compound  space group  method  remark  result
C20H40Cl2CoN8O6  P-1  r²SCAN+rVV10 shifted to the HSE06 gap  -  refractive index at long wavelengths 1.57; electronic permittivity 2.45; refractive index at 589 nm 1.58; birefringence at long wavelengths 0.079; birefringence at 589 nm 0.082; Abbe number 66
ordered Hf0.75Ti0.25N  R-3m  r²SCAN  -  colour CIELAB (L*) 95; colour CIELAB (a*) -1; colour CIELAB (b*) 12; colour CIELAB (C*) 12
C15H14Cl2N2O2  P-1  r²SCAN+rVV10  -  energy above hull 270 meV/atom; cohesive energy 4.92 eV/atom; density 1.50 g/cm³
MgO6SnTe  P321  r²SCAN shifted to the HSE06 gap  -  onset of direct absorption at 1 per μm 4.38 eV; theoretical onset above band gap 0.31 eV; onset of direct absorption at 10 per μm 5.35 eV; direct absorption at 589 nm 0.00 per μm; efficiency of an ideal solar cell 0.5 μm thick by direct absorption 0.0 %
Ba3GdS6Ti  R-3c  r²SCAN+rVV10  -  electron mass (in the ab plane) 3.7 m_e; electron mass (along c) 1.7 m_e
Br6CaNaTm  P-31c  HSE  4f levels left out  theoretical band gap 5.46 eV
BaSeO3  P21/m  HSE  -  theoretical least direct gap 5.28 eV; theoretical band gap with spin-orbit coupling 5.28 eV
CuP3Si2  Cc  r²SCAN  -  mean Bader charge (Cu) 0.27 e; mean Bader charge (Si) 2.06 e; mean Bader charge (P) -1.46 e
Cu3F10Tl4  I4/mmm  r²SCAN  -  magnetisation 0.14 T; spin polarisation at Fermi level -100 %
silver orthoborate (Ag3BO3)  P63/mmc  r²SCAN+rVV10  -  field gradient Vzz (Ag) -15.6 ×10²¹ V/m²; field gradient's asymmetry (Ag) 0.88; field gradient Vzz (B) 2.58 ×10²¹ V/m²; field gradient's asymmetry (B) 0.00; quadrupole coupling size (B) 2.53 MHz; highest NQR line (B) 1.26 MHz
K5CmMo4O16  P2/m  r²SCAN shifted to the HSE06 gap  -  onset of direct absorption at 1 per μm 5.14 eV; theoretical onset above band gap 0.14 eV; onset of direct absorption at 10 per μm 5.38 eV; direct absorption at 589 nm 0.00 per μm; efficiency of an ideal solar cell 0.5 μm thick by direct absorption 0.0 %
O7ScSi2Y  C2  r²SCAN  -  elastic constant (C11) 321 GPa; elastic constant (C12) 96.5 GPa; elastic constant (C13) 118 GPa; elastic constant (C22) 209 GPa; elastic constant (C23) 123 GPa; elastic constant (C33) 229 GPa
Mg2N4NpSc  P2/m  r²SCAN shifted to the HSE06 gap  -  theoretical onset above band gap 0.15 eV; onset of direct absorption at 10 per μm 2.41 eV; direct absorption at 589 nm 0.00 per μm; efficiency of an ideal solar cell 0.5 μm thick by direct absorption 14.1 %
La2ZnAl7  P-4m2  r²SCAN  -  quadrupole coupling size (Zn) 10.3 MHz; highest NQR line (Zn) 3.08 MHz
La6C2NF3  C2/m  r²SCAN  -  resistivity times mean free path along worst axis 28.2 ×10⁻¹⁶ Ω m²
AgCaSi3Sr  Fmmm  r²SCAN  -  interband ε2 (3 eV) 14; interband ε2 (5 eV) 7.6